First-principles data

Ni2Si (space group Pnma), substitutional O (O_Ni) in the off-centre configuration, Ni (4c), 1NN: Si, 2.29 Å by DFT-PBEsol (remark: not checked against measurements) -> formation energy relative to that of O's most stable site (extreme Ni-rich limit, where a native defect costs no energy) 0.42 eV
zinc-blende GaP (space group F-43m), Pd on Ga's site by DFT-r2SCAN (remark: this charge state isn't settled) -> distance from the Pd atom to its nearest neighbour, P (charge +1) 2.30 Å, displacement of the Pd atom from the lattice site (charge +1) 0.18 Å, distance from the Pd atom to its nearest neighbour, P (charge -1) 2.33 Å, displacement of the Pd atom from the lattice site (charge -1) 0.13 Å
the reaction Ru(acac)2(CO)2* → Ru(acac)(CO)2* + acac* on Ru(0001) precovered with 5.7 NH per nm², 1.59 nm² cell, acac: acetylacetonate by harmonic transition-state theory on r²SCAN+rVV10//rev-vdW-DF2 (remark: the same calculation in rev-vdW-DF2 missed its lab check on clean surfaces' barriers; DFT didn't follow the whole path; may be too fast, as any rise to the separated fragments isn't counted) -> log10 of the forward rate constant in s⁻¹ (200 °C) 3.8, log10 of the forward rate constant in s⁻¹ (300 °C) 5.6, log10 of the forward rate constant in s⁻¹ (400 °C) 6.9
ZrSi2 (space group Cmcm), sulfur interstitial, lowest-energy site, kick-out configuration with S on the Si site, S coordinated by 3 Si and 4 Zr, host Si displaced from lattice sites, S from H2S releasing H2 by DFT-r2SCAN (remark: not checked against measurements) -> solution energy (without zero-point energy) 3.38 eV, solution energy (with zero-point energy) 3.28 eV
(0001)-oriented beta-Si3N4 with surface concentrations of 6.0 NH2/nm2 and 6.0 NH/nm2, reaction N-Ti(NH2)(NMe2)2* + NH3 → N-Ti(NH2)2(NMe2)* + HNMe2 (co-reactant's ligand exchange; following N-H* + Ti(NMe2)4 → N-Ti(NMe2)3* + HNMe2 and then N-Ti(NMe2)3* + NH3 → N-Ti(NH2)(NMe2)2* + HNMe2; the grafted Ti is bonded to one NH of the surface), lateral cell size 1.50 nm² by HSE06-D3(BJ)//r²SCAN+rVV10 with a ωB97M-V cluster correction (remark: not checked against measurements) -> adsorption energy before reaction (negative if bound) -0.33 eV, reaction energy (from the separated reactants to the separated products) 0.26 eV, reaction energy (from the separated reactants to the adsorbed products, before desorption) 0.30 eV, desorption energy of the gaseous product -0.04 eV
diamond-cubic Ge (space group Fd-3m), Al on Ge's site next to interstitial O, at the measured lattice, charge -1, Cs symmetry, local vibrational mode: the highest of 4, shared by the defect's Al and O by RPBE -> harmonic wavenumber (64-site cell, one k-point) 879 cm-1
V_O–F complex near the a-SiO2/a-InGaZnO4 interface, 0.1 Å into the a-SiO2 from interface 2 by HISS (remark: one site in one model; a nearby site is lower; a lower state of another sort isn't counted; not checked against measurements) -> binding energy (positive if bound) relative to a free F atom (Fermi level at the VBM of amorphous InGaZnO4) 3.86 eV, binding energy (positive if bound) relative to a free F atom (Fermi level at mid-gap of amorphous InGaZnO4) 5.63 eV
stack of two MoSSe monolayers with opposing dipoles (Se-Mo-S/S-Mo-Se) in the AbA BcB arrangement, biaxial strain of -2%, stacking sequence read from the bottom up, capital letters denote anions by DFT (LDA) (remark: not checked against measurements) -> interlayer spacing between the facing atomic planes 2.880 Å, electrostatic potential step (vacuum above minus below) -93.2 mV, interlayer shear mode of rigid layers 22.9 cm-1, interlayer breathing mode of rigid layers 33.7 cm-1, splitting of the top two valence bands at K 97 meV, mean electrostatic potential at the upper layer's atoms minus the lower's -89.9 mV
one CO molecule on suspended graphene containing a single-ring six-atom hole, dissociated, chemisorbed by HSE06-D3(BJ) on r²SCAN+rVV10 geometries (remark: one such state, which may not be the lowest; the spin state depends on the k-mesh) -> net spin moment 2 μB, size of the largest atomic moment that opposes the main one (in its PAW sphere) 0.53 μB, size of the largest atomic moment (in its PAW sphere) 0.80 μB
reaction Pt(MeCp)(CH3)3* + O* → Pt(MeCp)(CH2)(CH3)2* + OH* on Pt(111) by harmonic transition-state theory on RPBE//rev-vdW-DF2 (remark: an adsorbate's ring lies on the surface, and has nearly left its metal) -> log10 of the backward rate constant in s⁻¹ (300 °C, per site at unit coverages) 0.4
o-Hf0.5Zr0.5O2(100) on a-SiO2, Zr atom (bonded to 6 O at 2.07 to 2.28 Å; 2.2 Å from the defect's centre; 4.0 Å into the orthorhombic Hf0.5Zr0.5O2 from the interface) at an O vacancy (charge +1; spin moment 1 μB; 4.5 Å into the orthorhombic Hf0.5Zr0.5O2 from the interface) in a stack by DFT-HSE06 (remark: one small model of the interface; the alloy is an ordered stand-in) -> intrinsic-atomic-orbital (IAO) charge of Zr (ground state) 1.42 e
hexagonal La2O3, complex of a germanium atom occupying a lanthanum lattice site and a fluorine atom occupying an oxygen lattice site, charge -1, spin 1/2, on the O site with 4 La at a mean 2.39 Å, about C1 symmetry, nucleus: La with 7 O at 2.34 to 3.10 Å, 3.72 Å from the atom with the most spin by PBEsol on HSE06 geometries (remark: this charge is never the stable one) -> net spin on the atom (in its Voronoi cell) 0.040 electrons